Computed values

LAK on r2SCAN geometries gives the 54 In atoms in amorphous In-Ga mixed oxide with a molar In-to-Ga ratio of 3:1 (defect-free, quenched sample 7) (remark: such values missed their lab check, which had only other elements; a learned potential made the glass) a site-averaged absolute value of C_Q for ¹¹⁵In (all In sites) of 214 MHz, a mean absolute ¹¹⁵In quadrupolar coupling constant C_Q over the 3 sites coordinated by 4 O atoms of 271 MHz, a mean absolute ¹¹⁵In quadrupolar coupling constant C_Q over the 16 sites coordinated by 5 O atoms of 212 MHz, a mean absolute ¹¹⁵In quadrupolar coupling constant C_Q over the 32 sites coordinated by 6 O atoms of 212 MHz and a mean absolute ¹¹⁵In quadrupolar coupling constant C_Q over the 3 sites coordinated by 7 O atoms of 180 MHz.
r2SCAN with semicore states gives the 24 In atoms in amorphous In-Ga-Zn oxide (In:Ga:Zn = 2:3:1) (defect-free, quenched sample 7) (remark: such values missed their lab check, which had only other elements; a learned potential made the glass) a site-averaged absolute value of C_Q for ¹¹⁵In (all In sites) of 213 MHz, a mean absolute ¹¹⁵In quadrupolar coupling constant C_Q over the 12 sites coordinated by 5 O atoms of 235 MHz and a mean absolute ¹¹⁵In quadrupolar coupling constant C_Q over the 10 sites coordinated by 6 O atoms of 199 MHz.